Q: What does HSE06 on r²SCAN geometries give for an O atom (neighbours In at 2.04 Å (which has 5 O), In at 2.06 Å (4 O), In at 2.14 Å (4 O); 2.99 Å from the defect) at interstitial H (charge -1; as H on metal; nearest metals In at 1.7 Å, In at 3.0 Å, Ga at 3.2 Å, In at 3.3 Å and Zn at 3.6 Å) in low-density amorphous InGaZnO<sub>4</sub> (4.75 g/cm³) (remark: such values missed their lab check; a learned potential made the glass; usually not the lowest form at this charge)?
A: The ¹⁷O quadrupolar coupling constant C_Q is 5.96 MHz and the EFG asymmetry parameter η is 0.24.